crystal & space group & case & theory & elastic Debye temperature [K] \\
\hline
LaPrS$_{2}$Cl$_{2}$ & No. 99 & 1 + 1 superlattice & PET-OMat-S (machine-learned potential) & 292.3 \\